Simulation summary

According to HSE06 hybrid DFT, Hf1 Na2 Te3 (C2/m, monoclinic) has a computed band-gap energy of 1.55 eV.
At the r²SCAN+rVV10 level, Be1 F2(010) surface (C2/m, monoclinic) shows an IP of 10.53 eV.
According to r2SCAN meta-GGA, Al2 C2 Cr1(210) surface (C2, monoclinic) has a WF of 4.11 eV.
At the DFT (PBEsol) level, ScHf3N4Te2 (P-3m1) shows a computed band-gap energy of 0.00 eV.
At the PET-MAD, on structures that it relaxed and DFT didn't level, Bi25 In27 O1(001) surface (P1, triclinic) (remark: on the InBi11 side of (001), O next to In, H to In and O) shows a ΔE‡(H2O* dissociation, MLIP//MLIP) of 0.20 eV and a MLIP transition-state energy for H2O dissociation on MLIP-relaxed structures of -0.23 eV.
At the r2SCAN meta-GGA level, a dilute O solute in Sc2TaC3 (P-3m1) shows an E_sol(O_C) of -7.89 eV, an E_sol(O_C) at the solubility limit of -1.40 eV and an O_C defect relaxation volume ΔV_rel of -3.6 Å³.
At the r2SCAN meta-GGA level, Ta2ReCoAl2 (C2/m) shows a crystal density of 12.31 g/cm3, a formation energy ΔEcp relative to the most competing phases of 129 meV/atom, a cohesive energy of the solid of 6.24 eV atom⁻¹ and a N(EF) of 0.66 per eV per atom.
At the DFT (PBEsol) level, M′-type NdTaO4 shows a shear modulus of 70 GPa and a Young's modulus of 184 GPa.
At the r²SCAN+rVV10 level, the (0001) surface of Sc28InAs24Te8 (P-3m1) shows a WF of 5.26 eV.
At the r²SCAN+rVV10 level, RbScHf2Te6 (P-31m) shows a crystal density of 5.42 g/cm3, a formation energy ΔEcp relative to the most competing phases of 12 meV/atom and a cohesive energy of the solid of 4.51 eV atom⁻¹.
At the r2SCAN meta-GGA level, Ag4 Au1 In4 Li5 O20 Sc6 (C2/m, monoclinic) shows a B0 of 116 GPa.
At the a hydrogen-like model (on r²SCAN+rVV10's band mass) level, a Cl_S center in tetragonal AgInS2 (remark: a hydrogen-like estimate) shows a dopant donor level below the CBM of 0.02 eV and a deepest defect energy level (above the VBM or below the CBM, whichever is closer) of 0.02 eV.
According to r²SCAN+D4, TeSe3O (P1) has an enthalpy of formation of -0.23 eV atom⁻¹.
At the r2SCAN meta-GGA level, Au3 Cu1 In1 Pd5 (C2/m, monoclinic) shows a B0 of 162 GPa.
According to rev-vdW-DF2, Ba1 Pt1 Sr1 (R-3m, rhombohedral) has a mean atomic volume of 40.4 Å3/atom.
At the r2SCAN meta-GGA level, Ga2 Mg1 Mn1 (P4/mmm, tetragonal) shows an enthalpy of formation of -0.14 eV atom⁻¹.
At the r²SCAN+rVV10 level, Ga1 Ni2 Sn1 (Pmn2_1, orthorhombic) shows a crystal density of 8.99 g/cm3, a formation energy ΔEcp relative to the most competing phases of 97 meV/atom, a cohesive energy of the solid of 4.32 eV atom⁻¹ and a N(EF) of 0.40 per eV per atom.
According to r2SCAN meta-GGA, Ga2 In1 Ir2 (Pcca, orthorhombic) has a crystal density of 12.81 g/cm3, a cohesive energy of the solid of 4.84 eV atom⁻¹ and a N(EF) of 0.331 per eV per atom.
According to r2SCAN meta-GGA, Cu3 Sn1(30-31) surface (P6_3/mmc, hexagonal) has a surface energy of 1.08 J/m^2.
At the r2SCAN meta-GGA level, Mn1 Si2(101) surface (P4/mmm, tetragonal) shows a WF of 4.35 eV.
At the r2SCAN meta-GGA level, C53 O1(111) surface (F-43m, cubic) (remark: may be polar) shows a surface energy of 4.79 J/m^2.
According to r2SCAN meta-GGA, Ga3 La3 O12 Y2 (Ia-3d, cubic) has a crystal density of 5.85 g/cm3, a formation energy ΔEcp relative to the most competing phases of -13 meV/atom and a cohesive energy of the solid of 6.34 eV atom⁻¹.
According to full matrix elements in PBEsol, on HSE06's bands, Mo1 Se2 (R3m, rhombohedral) (carriers: electrons) (remark: not converged) has a mobility of electrons from a full-matrix-element calculation of 450 cm²/Vs.
At the DD-r²SCANH with spin-orbit coupling level, Cu1 O6 U1 V1 (P2_1/c, monoclinic) shows a DD-r²SCANH direct–fundamental gap difference Eg,dir − Eg of 0.00 eV.